Cu2Li4SeTe2 (space group #164) by r2SCAN+D4 => net spin moment 0.00 μB/atom
Ca2CrO12Re2 (space group #4) by r2SCAN meta-GGA => net spin moment 0.00 μB/atom